Crystal & Symmetry & Method & Remark & Energy of mixing from ZnSbI and ZnPI in the Cmcm structure [meV/atom] \\
\hline
I2 P1 Sb1 Zn2 & Pm, #6 & r2SCAN+D3(BJ) & doubtful: it includes the strain energy of another functional's geometry & 9.585 \\
I4 P1 Sb3 Zn4 & Cm, #8 & PBE0 & doubtful: it includes the strain energy of another functional's geometry & -0.069 \\